{"compound": "HgFeAl4Se8", "space_group": "F-43m", "system": "lattice fixed to that of HgFeAl4S8", "method": "r2SCAN+rVV10", "theoretical band gap E_g [eV]": 0.00}
{"compound": "Hf2Zr3N5", "space_group": "I4/mmm", "method": "PBE", "density of states N(E) averaged over approximately E_F ± 0.2 eV [states/eV per atom]": 0.321}